Simulation summary

Within r2SCAN meta-GGA, calcite-type AlBO3 is found to have a VRH shear modulus G of 153.1 GPa, a Hill-averaged Young's modulus of 375.0 GPa, a C11 of 534.5 GPa, a C12 of 149.9 GPa and a C13 of 93.28 GPa.